Formula & Space group & Case & expt. & Functional & Remark & WF [eV] \\
\hline
PbSi7 & R3m & (11-20) surface, 9.9 Å film & - & DFT-PBEsol & - & 4.5 \\
Ta2NbCN2 (010) & #38 & film thickness 13.8 Å & - & DFT-PBEsol & - & 4.3 \\
GeBi2Te4 & #160 & sheet, 2 monolayers & - & DFT (LDA) & doubtful & 4.5 \\
Ti2GeSi3 & C2 & (100) surface, 6.4 Å film & - & DFT-r2SCAN & - & 4.3 \\
tungsten silicide & - & (001) film, about 8 Å thick, with arsenic in place of the outermost silicon & - & DFT-r2SCAN & - & 5.0 \\
indium(III) phosphide & #129 & sheet, thickness 1 layer & InP (zincblende, F-43m): work function = 4.7 eV (300 K) & DFT (LDA) & - & 6.1 \\
HfTiN (100) & #31 & film thickness 7.9 Å & - & DFT-PBE & - & 3.3 \\
PdSeS & Pca21 & (100) surface, 5.7 Å film & - & DFT-PBEsol & - & 5.0 \\
AlB2-type molybdenum diboride (10-11) & - & film thickness 10.2 Å & - & DFT-PBEsol & - & 5.0 \\
FeCoB2 (010) & #38 & film thickness 4.3 Å & - & DFT-PBE & - & 4.7 \\
TiPtSe3Te & - & sheet & - & DFT-PBEsol & doubtful & 4.5 \\
NiPt (11-20) & #166 & film thickness 8.0 Å & - & revPBE & - & 4.4 \\